First-principles data

Compound & Space group & Theory & Result \\
\hline
BaCuScTe3 & Cmcm & r2SCAN+rVV10 & ρ 6.00 g/cm^3; decomposition energy (negative if stable) -28 meV per atom; crystal binding energy relative to isolated atoms 4.38 eV atom⁻¹ \\
ordered Cs₀.₅Li₁.₅Pt₃ & P-31m & r2SCAN & ρ 11.20 g/cm^3; decomposition energy (negative if stable) 4 meV per atom; crystal binding energy relative to isolated atoms 4.48 eV atom⁻¹; density of states at the Fermi energy 0.29 per eV per atom \\
lanthanum rhodium silicide LaRh₃Si & Pm-3m & PBE & ρ 8.49 g/cm^3; decomposition energy (negative if stable) 179 meV per atom; crystal binding energy relative to isolated atoms 5.86 eV atom⁻¹; density of states at the Fermi energy 0.09 per eV per atom \\
F1 H2 In1 O2 & Cc & r2SCAN & ρ 4.78 g/cm^3; decomposition energy (negative if stable) -15 meV per atom; crystal binding energy relative to isolated atoms 3.98 eV atom⁻¹ \\